DFT results

## CsKGaCl5 [Imm2]
r2SCAN+D3(BJ)-ATM results
electron band mass: 0.65 m_0

## Ti3Ir2NiAl3 [P-62m], +3% biaxial strain parallel to (0001)
r²SCAN results
mean atomic volume: 15.2 Å^3/atom

## WTiC2 [P31m]
HSE06 results
calculated band gap: 0.00 eV

## MgCdRh2N2 [P4/mmm]
AM05 results
density of states within about 0.2 eV of the Fermi energy: 0.489 states/eV per atom

## K3VO4 [I-42m]
r²SCAN results
minimum optical phonon frequency ω_min at the Γ point (imaginary modes negative): 57.40 cm-1
mean clamped-ion dielectric constant: 2.480
orientationally averaged refractive index in the long-wavelength limit: 1.575
ne − no: 0.000

## HfAuAl [F-43m]
RPA@r2SCAN results
enthalpy of formation: -0.51 eV per atom

## In4NPAs2 [P3m1], +3% biaxial strain parallel to (10-10)
GFN1-xTB (tight binding) results
energy relative to the unstrained structure: 12.02 meV/atom
⟨σ∥⟩ (tension positive): 2.552 GPa

## Cd3Zn3S5Te [P3m1]
HSE06 results
calculated band gap: 0.47 eV